## hydroxylated monoclinic HfO2(-111), with 2.3 terminal OH and 2.3 bridging OH per nm², surface Hf atom (bonded to 6 O, and to F of the adsorbate; 1.9 Å below the adsorbate-free surface's top heavy atom) beside intact adsorbed HF, coverage 0.76 per nm²
HSE06 ΔSCF on r²SCAN+rVV10 geometries results
remark: its lab check passed, but had no case like this; its calibration, in a metal, may not carry over; at best metastable, as a reacted form is lower; less sure for a transition metal in a compound
Hf 4f7/2 XPS peak position on a binding-energy scale zeroed at the adsorbate-free surface's vacuum level and calibrated with one measured line: 21.63 eV